formula, space group, system, functional, formation energy [eV per atom]
In₃₂P₃₁I, P4̄3m, -, r2SCAN+rVV10, -0.31
CuTiH, P4/nmm, -, r2SCAN+rVV10, -0.31
Zr4Ti3Ge2C6, P63/mmc, -, PBEsol, -0.79
Al₃Ni₂CoSi₄, I4/mmm, -, r2SCAN, -0.36
Ti₄PdTe₈, C2/m, -, r2SCAN, -0.77
Cu2AuAl, I4/mmm, no spin, r2SCAN, -0.24
NaZr2O2, R-3m, -, r2SCAN, -2.19
CdHgTe₂, I4̄2d, -, r2SCAN+rVV10, -0.34